Calculated properties

- HgSnSe2 in R3m, no. 160: BEEF-vdW volume per atom 35.0 Å³/atom
- Al3GaN3As in P3m1, no. 156, neutral vacancy on the As sublattice, cell size N_atoms = 32: r2SCAN meta-GGA average nearest-neighbor outward relaxation at the defect site -0.256 Å, maximum change in position of a host atom 0.343 Å
- Mg2MnSe3 in Imm2, (100) surface, 8.4 Å film: HSE06 hybrid DFT (remark: not the ground state) conduction band minimum below the vacuum level 3.17 eV
- orthorhombic CuGeO3: SOGGA density of electronic states g(E) within roughly 0.4 eV on either side of the Fermi level 0.203 states/eV per atom, near-E_F spin polarization -42.16 %, highest spin moment of any atom 0.601 μB
- Zn6CdS7 in C2, no. 5: r2SCAN meta-GGA a 12.19 Å, lattice parameter b 5.460 Å, lattice parameter c 8.632 Å
- Mo2WSi6 (001) surface in Fmmm, no. 69, slab thickness = 13.6 Å: HSE06 hybrid DFT work function Φ 4.05 eV
- In2Pt3 in P6_3/mmc, no. 194, Pd atom occupying a Pt lattice site, 1/24 substitution: HSE06 hybrid DFT (remark: doubtful) density of electronic states g(E) within roughly 0.4 eV on either side of the Fermi level 0.156 states/eV per atom
- SnTe2 in P6_3mc, no. 186: DFT-LDA density of electronic states g(E) within roughly 0.4 eV on either side of the Fermi level 0.552 states/eV per atom
- ordered Zr0.2Ti0.8 (101) surface in I4/m, no. 87, slab thickness = 10.5 Å: DFT (PBEsol) surface energy σ 2.04 J m⁻²
- VMo2CrN4 in P-6m2, (11-20) surface, 6.9 Å film: DFT-LDA work function Φ 4.56 eV
- WGe2, (101) slab, ~12 Å thick: DFT-LDA work function Φ 5.02 eV
- Pd2SrP4 (100) surface in I4/mmm, no. 139, slab thickness = 10.3 Å: mBEEF (remark: doubtful: it includes the strain energy of another functional's geometry) surface energy σ 0.44 J m⁻²
- LaBaF5 in C2/c, no. 15, neutral La antisite on the Ba site, cell size N_atoms = 28: r2SCAN meta-GGA net μ_spin per cell 1 μB, highest spin moment of any atom 0.263 μB
- Nb2PdS3Se3 in Cm, no. 8, two-dimensional crystal, 1L nanosheet: PET-MAD-S 1.6 (machine-learned potential) (remark: doubtful: it includes the strain energy of another functional's geometry) heat of formation -0.88 eV/atom
- InLi2RbCl6 in R-3, no. 148, neutral interstitial In, cell size N_atoms = 30: HISS calculated maximum gap around the Fermi energy 2.084 eV, calculated HOMO-LUMO gap 1.472 eV, net μ_spin per cell 1 μB, highest spin moment of any atom 0.387 μB
- IrVNbTi (110) surface in F-43m, no. 216, slab thickness = 13.1 Å: HSE06 hybrid DFT (remark: doubtful: it includes the strain energy of another functional's geometry) surface energy σ 2.59 J m⁻²
- CoCrNb in Amm2, no. 38: r2SCAN+rVV10 density of electronic states g(E) within roughly 0.4 eV on either side of the Fermi level 1.122 states/eV per atom
- Al6ZnMgEu2 in C222, no. 21: PET-OMat-S (machine-learned potential) polycrystalline transverse sound velocity 2.894 km s⁻¹, θ_D^el 342.1 K
- Mo8Nb2Ta in C2/m, no. 12: HSE06 hybrid DFT density of electronic states g(E) within roughly 0.4 eV on either side of the Fermi level 0.417 states/eV per atom
- Hf3TiSe8 in P-3m1, Br substituting for Se (site 3 of 4), 1 in 24: PBEsol+DMFT largest persistent d-electron local moment in the paramagnet 0.284 μB, largest instantaneous d-electron local moment 1.497 μB
- AlGa2Sr in Pnma, no. 62, Si atom occupying an Al lattice site, 1/8 substitution: r2SCAN meta-GGA a 7.572 Å, lattice parameter b 4.188 Å, lattice parameter c 11.44 Å, avg. dopant–NN distance (5 neighbors) 2.630 Å, atomic volume change ΔΩ/Ω_0 -0.608 %
- Pt2Pd7 in P-62m: DFT (PBEsol) (remark: without LO-TO splitting) highest optical phonon frequency at Γ 210 cm^-1
- AlHf4P in I422, no. 97, Ti atom occupying a Hf lattice site, 1/16 substitution: WC density of electronic states g(E) within roughly 0.4 eV on either side of the Fermi level 0.524 states/eV per atom
- Ag2ThNa2Se4 (001) surface in C2/m, no. 12, slab thickness = 20.8 Å: HSE06 hybrid DFT surface energy σ 0.17 J m⁻²
- Mo4SSe4Te3 in Cm, no. 8: evGW0@r2SCAN calculated maximum gap around the Fermi energy 0.954 eV, calculated HOMO-LUMO gap 0.954 eV
- CsCl-type GaCo, Hg atom occupying a Ga lattice site, 1/16 substitution: rMS-RPBEl density of electronic states g(E) within roughly 0.4 eV on either side of the Fermi level 0.573 states/eV per atom
- AgCuSn in F-43m, (110) surface, 6.4 Å film: HSE06 hybrid DFT (remark: doubtful: it includes the strain energy of another functional's geometry) surface energy σ 0.79 J m⁻²
- Pb2SO4F2 in C2/c, (001) surface, 16.4 Å film: HSE06 hybrid DFT valence band maximum below the vacuum level 6.57 eV
- Cu4PdSc in F-43m, no. 216: DFT (PBEsol) heat of formation -0.35 eV/atom
- AlPdCaSi2 (100) surface in I-4m2, no. 119, slab thickness = 4.1 Å: DFT (PBEsol) density of electronic states g(E) within roughly 0.2 eV on either side of the Fermi level 0.274 states/eV per atom
- GaRhFeZr (110) surface in F-43m, no. 216, slab thickness = 8.6 Å: r2SCAN meta-GGA magnetic moment 0.37 μB per atom
- PdPtCa2 (110) surface in Fm-3m, no. 225, slab thickness = 9.7 Å: HSEsol (remark: doubtful: it includes the strain energy of another functional's geometry) surface energy σ 0.87 J m⁻²